Ti(C6H4O2)2(OH)(H2O)⁻ (aq), distorted octahedral, singlet, ligand bound by 4 phenolic O; ligand, in any protonation state: catecholate | ωB97M-V/SMD//B3LYP-D4 with no outer waters | IAO charge on Ti: 1.48 e | mean intrinsic atomic orbital charge per catecholate ligand: -1.11 e | IAO fragment charge of coordinated H2O: 0.18 e | net IAO charge on coordinated hydroxide: -0.42 e | maximum hydrogen IAO charge: 0.437 e